At the r2SCAN+rVV10 level, cubic Ir(100) deposited on tetragonal FePd(001), lattice match 2 shows an interfacial work of separation of 6.76 J m-2, a shortest interatomic distance across the interface of 2.65 Å and a Φ(Ir) − Φ(FePd) of 1.26 eV. At the r2SCAN+rVV10 level, Fm-3m Pt(111) on Fm-3m CaO(100) (remark: this method failed a lab check: work of separation) shows an interfacial work of separation of 1.28 J m-2. At the r2SCAN+rVV10 level, SiO2(001) (P4_12_12) deposited on tetragonal Ba2OTe(001) shows an interfacial work of separation of 1.73 J m-2, a shortest interatomic distance across the interface of 2.51 Å and an interface dipole Δ of 2.79 eV. According to r2SCAN+rVV10, rutile-type IrO2(110) deposited on rutile-type RuO2(110) has an interfacial work of separation of 3.81 J m-2, a shortest interatomic distance across the interface of 1.93 Å and a Φ(IrO2) − Φ(RuO2) of 0.545 eV. According to r2SCAN+rVV10, cubic BaF2(111) deposited on antifluorite K2S(111) has an interfacial work of separation of 0.225 J m-2, a shortest interatomic distance across the interface of 2.64 Å and an interface dipole Δ of 0.292 eV. At the r2SCAN+rVV10 level, cubic BaSnO3(100) deposited on tetragonal BaTiO3(100) shows an interfacial work of separation of 2.77 J m-2, a shortest interatomic distance across the interface of 1.98 Å and an interface dipole Δ of -3.12 eV. At the r2SCAN+rVV10 level, orthorhombic Sn2S3(101) deposited on cubic AlP(110) shows an interfacial work of separation of 0.288 J m-2, a shortest interatomic distance across the interface of 2.87 Å and an interface dipole Δ of -0.313 eV. According to r2SCAN+rVV10, P-3m1 La2O3(0001) on I41/amd LuPO4(100) has an interfacial work of separation of 1.54 J m-2, a shortest interatomic distance across the interface of 2.10 Å and an interface dipole Δ of -1.11 eV. At the r2SCAN+rVV10 level, bcc Cs(111) deposited on hexagonal V2AlC(0001) shows an interfacial work of separation of 1.06 J m-2, a shortest interatomic distance across the interface of 3.19 Å and a Φ(Cs) − Φ(V2AlC) of -2.90 eV. According to r2SCAN+rVV10, cubic Fe(100) deposited on rhombohedral CuAlO2(01-12) (remark: this method failed a lab check: work of separation) has an interfacial work of separation of 1.60 J m-2. At the r2SCAN+rVV10 level, cubic NaCl(110) deposited on orthorhombic Ca2SnO4(101) shows an interfacial work of separation of 0.591 J m-2, a shortest interatomic distance across the interface of 2.22 Å and an interface dipole Δ of 0.213 eV. At the r2SCAN+rVV10 level, rhombohedral AlF3(01-12) deposited on cubic KCl(100) shows an interfacial work of separation of 0.333 J m-2, a shortest interatomic distance across the interface of 2.27 Å and an interface dipole Δ of 1.70 eV. At the r2SCAN+rVV10 level, cubic VN(100) deposited on orthorhombic PtGe(011) shows an interfacial work of separation of 1.32 J m-2, a shortest interatomic distance across the interface of 2.00 Å and a Φ(VN) − Φ(PtGe) of -1.06 eV. At the r2SCAN+rVV10 level, Fm-3m TaC(100) on P63/mmc Lu(10-11), fit 4 shows an interfacial work of separation of 3.10 J m-2, a shortest interatomic distance across the interface of 2.32 Å and a Φ(TaC) − Φ(Lu) of 0.215 eV. According to r2SCAN+rVV10, Pnma PdGe(111) on Fm-3m ZrN(100) has an interfacial work of separation of 2.03 J m-2, a shortest interatomic distance across the interface of 2.16 Å and a Φ(PdGe) − Φ(ZrN) of 2.44 eV. According to r2SCAN+rVV10, I41/a CaMoO4(001) on Pna21 ZnGeN2(010) has an interfacial work of separation of 1.70 J m-2, a shortest interatomic distance across the interface of 1.81 Å and an interface dipole Δ of -0.142 eV. At the r2SCAN+rVV10 level, bct In(001) deposited on cubic RbI(100) (remark: this method failed a lab check: work of separation) shows an interfacial work of separation of 0.308 J m-2. At the r2SCAN+rVV10 level, cubic BaTe(100) deposited on cubic SrSe(100) shows an interfacial work of separation of 0.353 J m-2, a shortest interatomic distance across the interface of 3.37 Å and an interface dipole Δ of 0.182 eV. According to r2SCAN+rVV10, cubic MgAl2O4(111) deposited on orthorhombic ScAlN2(100) [wurtzite (11-20)] has an interfacial work of separation of 2.79 J m-2, a shortest interatomic distance across the interface of 1.76 Å and an interface dipole Δ of -1.60 eV. At the r2SCAN+rVV10 level, hexagonal Zn(0001) deposited on L12 NbRh3(111) shows an interfacial work of separation of 4.00 J m-2, a shortest interatomic distance across the interface of 2.59 Å and a Φ(Zn) − Φ(NbRh3) of -0.634 eV. At the r2SCAN+rVV10 level, cubic SrS(100) deposited on tetragonal AuI(001) shows an interfacial work of separation of 0.272 J m-2, a shortest interatomic distance across the interface of 3.84 Å and an interface dipole Δ of -0.110 eV. According to r2SCAN+rVV10, face-centered cubic Pd(100) deposited on rhombohedral Pd20Te7(11-20), lattice match 2 has an interfacial work of separation of 2.89 J m-2, a shortest interatomic distance across the interface of 2.57 Å and a Φ(Pd) − Φ(Pd20Te7) of 0.275 eV. At the r2SCAN+rVV10 level, cubic Y2O3(110) deposited on cubic PbS(110) shows an interfacial work of separation of 0.812 J m-2, a shortest interatomic distance across the interface of 2.25 Å and an interface dipole Δ of -1.03 eV. At the r2SCAN+rVV10 level, cubic RhSi(100) deposited on tetragonal Zr3GeO8(101) (remark: this method failed a lab check: work of separation) shows an interfacial work of separation of 1.32 J m-2. At the r2SCAN+rVV10 level, P-4m2 Ga2AsP(100) [zincblende (110)] on P42/mnm MnF2(110) shows an interfacial work of separation of 0.418 J m-2, a shortest interatomic distance across the interface of 1.79 Å and an interface dipole Δ of -0.0659 eV. At the r2SCAN+rVV10 level, Fm-3m NdSe(100) on F-43m GaSb(100), fit 2 (remark: this method failed a lab check: work of separation) shows an interfacial work of separation of 1.47 J m-2. At the r2SCAN+rVV10 level, orthorhombic ZnGeN2(010) deposited on monoclinic ScAl3N4(010) [wurtzite (11-20)] shows an interfacial work of separation of 4.18 J m-2, a shortest interatomic distance across the interface of 1.87 Å and an interface dipole Δ of 1.67 eV. At the r2SCAN+rVV10 level, orthorhombic PtGe2(101) deposited on B1 MgO(100), lattice match 2 (remark: this method failed a lab check: work of separation) shows an interfacial work of separation of 0.727 J m-2. At the r2SCAN+rVV10 level, cubic KBr(100) deposited on orthorhombic BaSiN2(010) shows an interfacial work of separation of 0.399 J m-2, a shortest interatomic distance across the interface of 3.04 Å and an interface dipole Δ of 1.26 eV. According to r2SCAN+rVV10, P63/mmc RhTe(10-10) on Fm-3m SrS(100) (remark: this method failed a lab check: work of separation) has an interfacial work of separation of 0.346 J m-2. At the r2SCAN+rVV10 level, P63/mmc Co(10-10) on Pnma MoO3(100) (remark: this method failed a lab check: work of separation) shows an interfacial work of separation of 1.47 J m-2. According to r2SCAN+rVV10, P63mc InN(10-10) on Fd-3m ZnGa2O4(111), fit 2 has an interfacial work of separation of 2.41 J m-2, a shortest interatomic distance across the interface of 1.91 Å and an interface dipole Δ of 1.32 eV.